{"formula": "Ba2ScO3F", "sg": "P4/nmm", "case": "-0.8% uniaxial strain along [001]", "xc": "HSE06", "average transverse strain [%]": 0.215}
{"formula": "Si5 Sn1", "sg": "I-4m2", "case": "+3% uniaxial strain along [001]", "xc": "r2SCAN", "average transverse strain [%]": -0.776}
{"formula": "BeZnSTe", "sg": "R3m", "case": "+0.8% uniaxial strain along [0001]", "xc": "r2SCAN", "average transverse strain [%]": -0.216}
{"formula": "χ-WCo₃", "case": "-1% uniaxial strain along [0001]", "xc": "r2SCAN", "average transverse strain [%]": 0.182}
{"formula": "Al1 Ba1 Cu1 Si2", "sg": "I-4m2", "case": "-0.8% uniaxial strain along [001]", "xc": "r2SCAN", "average transverse strain [%]": 0.234}
{"formula": "Cs1 F4 Tl1 Zn1", "sg": "I4mm", "case": "+3% uniaxial strain along [001]", "xc": "r2SCAN", "average transverse strain [%]": -0.550}
{"formula": "Ge2 Ni1 Pd2 Ru1", "sg": "P-4m2", "case": "+0.5% uniaxial strain along [001]", "xc": "r2SCAN", "average transverse strain [%]": -0.227}
{"formula": "La1 Na1 O4 V1", "sg": "P4/nmm", "case": "-1.5% uniaxial strain along [001]", "xc": "r2SCAN", "remark": "not the ground state", "average transverse strain [%]": 0.548}
{"formula": "ordered In₀.₅Ga₀.₅P", "sg": "P3m1", "case": "-0.75% uniaxial strain along [1-100]", "xc": "r2SCAN", "average transverse strain [%]": 0.185}
{"formula": "delafossite PdCoO2", "sg": "R-3m", "case": "-0.75% uniaxial strain along [1-100]", "xc": "r2SCAN", "average transverse strain [%]": 0.196}
{"formula": "SrNbNO2", "sg": "I4cm", "case": "-1% uniaxial strain along [110]", "xc": "HSE06", "average transverse strain [%]": 0.348}
{"formula": "27R-carborundum", "case": "-3% uniaxial strain along [1-100]", "xc": "HSE06", "average transverse strain [%]": 0.470}
{"formula": "Nb2TiSiC4", "sg": "P3m1", "case": "+1.6% uniaxial strain along [11-20]", "xc": "r2SCAN", "average transverse strain [%]": -0.618}
{"formula": "Al3NP2", "sg": "P-4m2", "case": "+1.5% uniaxial strain along [001]", "xc": "r2SCAN", "average transverse strain [%]": -0.479}
{"formula": "ordered ZnSe₀.₅Te₀.₅", "sg": "P-4m2", "case": "+1% uniaxial strain along [001]", "xc": "r2SCAN", "average transverse strain [%]": -0.378}
{"formula": "Lu1 Na1 O2", "sg": "P6₃/mmc", "case": "+2% uniaxial strain along [1-100]", "xc": "r2SCAN", "average transverse strain [%]": -0.338}